Calculated properties

r2SCAN meta-GGA predicts that Ca₆Zn₂N in Fm3̄m (constrained to the Ca₆Mg₂N lattice) has a computed VBM–CBM gap of 0.00 eV.
HSE06 hybrid DFT predicts that ordered PbS₀.₅Se₀.₂₅Te₀.₂₅ in P3m1 has a computed VBM–CBM gap of 1.27 eV.
DFT-LDA gives MnAu5 in Pmmn (no spin) a computed VBM–CBM gap of 0.00 eV.
GGA-PBEsol predicts that Rb₃CrO₈ in I4̄2m (constrained to the K₃CrO₈ lattice) has a computed VBM–CBM gap of 1.62 eV.
r2SCAN-L gives Ca₅Al₄Sn in P4/mmm a computed VBM–CBM gap of 0.00 eV.
HSE06 hybrid DFT predicts that ilmenite NiTiO3 in R-3 (at 12 GPa) has a computed VBM–CBM gap of 3.96 eV.
HSE06 hybrid DFT predicts that PbBi2HfO6 in R3 (on the lattice of CaBi2HfO6) has a computed VBM–CBM gap of 3.21 eV.
HSE12s gives In₂SSe₂ in R3m a computed VBM–CBM gap of 0.87 eV.
TASK gives LaClAt₂ in R3m (+2% (0001) biaxial strain) a computed VBM–CBM gap of 2.59 eV.
vdW-DF2 predicts that Zr4NiSi4 in C2/m has a computed VBM–CBM gap of 0.00 eV.
HSE06 hybrid DFT predicts that RbNaCdTe₂ in P2/m has a computed VBM–CBM gap of 2.27 eV.
HSE06 hybrid DFT predicts that NbW₂Al in I4₁/amd has a computed VBM–CBM gap of 0.00 eV.